polar dissociation of an isolated AsHBr molecule to AsH⁺ and Br⁻ by electron impact; PBE0-D3(BJ)//ωB97X-D3(BJ) (remark: not checked against measurements); thermochemical reaction threshold ΔE(0 K): 9.06 eV
dissociative electron attachment to gas-phase BCl(NH3) yielding Cl⁻ and B(NH3); r2SCAN-D4//ωB97X-D3(BJ) (remark: not checked against measurements); thermochemical reaction threshold ΔE(0 K): 1.29 eV